{"formula": "Ag2 Ge1 Se2 Te2 Zn1", "sg": "C2, no. 5", "xc": "PET-OMat-S (machine-learned potential)", "minimum optical phonon frequency ω_min at the Γ point (imaginary modes negative) [1/cm]": 32.00}
{"formula": "Al1 As3 Ga2", "sg": "C222, no. 21", "xc": "GAM", "minimum optical phonon frequency ω_min at the Γ point (imaginary modes negative) [1/cm]": 78.86}
{"formula": "Cu4 Ga1 Mg3", "sg": "I4/mmm, no. 139", "xc": "PET-OMat-S (machine-learned potential)", "minimum optical phonon frequency ω_min at the Γ point (imaginary modes negative) [1/cm]": 55.34}
{"formula": "Ni6Al5Si", "sg": "Cmmm", "xc": "GGA-PBEsol", "minimum optical phonon frequency ω_min at the Γ point (imaginary modes negative) [1/cm]": 93.02}